First-principles data

Formula; Space group; experimental value; Theory; Remark; Result
LuSbAs; C2, #5; -; SevenNet-0 (machine-learned potential); -; E_form -0.7 eV/atom
ordered Ba0.5Sr0.5TiO3; Amm2, #38; Ba0.5Sr0.5TiO3 (alloy, Pm-3m): optical gap 3.05 eV (film, spin-coated at 5500 rpm on Si, annealed at 850 C, Tauc plot from reflectance); r2SCAN; -; theoretical bandgap 2.4 eV
LaCuTi2O6; P4/mmm, #123; -; PBE; doubtful; effective mass of electrons 0.66 m_0
Pt3Fe3Co2; P-4m2, #115; -; r2SCAN; -; theoretical bandgap 0.0 eV